Calculated properties

HSE06 predicts that FeIr3 (space group P2/m) has a calculated band-gap energy of 0.00 eV. HSE06 predicts that GeSi3 (space group P-4m2) (under uniaxial strain of +2.4% in the [100] direction) has a calculated band-gap energy of 0.86 eV.